LiInW2O8 (C2/c) by r²SCAN => distance to the next valence band 0.02 eV
Cs2WBr4F2 (I4/mmm) by r2SCAN+U+rVV10 => distance to the next valence band 1.48 eV
Cs2IF (No. 129) by r2SCAN+rVV10 => distance to the next valence band 0.00 eV
MgZnSi2O6 orthopyroxene by r²SCAN => distance to the next valence band 0.00 eV